Computed values

When TiZnCsOF5 [Imma] (temperature: 600, doping: 21) is calculated with r²SCAN with spin-orbit coupling, the conductivity effective mass m*c at 600 K for an electron concentration of 10²¹ cm⁻³ is 2.25 m_0, the peak thermoelectric power factor (PF) for electrons at 600 K with a constant relaxation time of 10 fs is 47.3 μW/(cm K²), the maximum n-type power factor along the best axis at 600 K (τ = 10 fs) is 141.4 μW/(cm K²), the conductivity mass for p-type doping of 10²¹ cm⁻³ at 600 K is 2.27 m_0, the peak thermoelectric power factor (PF) for holes at 600 K with a constant relaxation time of 10 fs is 37.7 μW/(cm K²) and the peak thermoelectric power factor (PF) for holes along the most favourable axis at 600 K with a constant relaxation time of 10 fs is 98.7 μW/(cm K²).